Simulation summary

cubic CoSi$_2$ in Fm$\bar{3}$m, cubic, CaF2-type, under pure shear stress on (111) along [1$\bar{1}$0] by RPBE (remark: not checked against measurements; in r2SCAN an instability sets in before the peak) → engineering shear strain at peak shear stress 35 %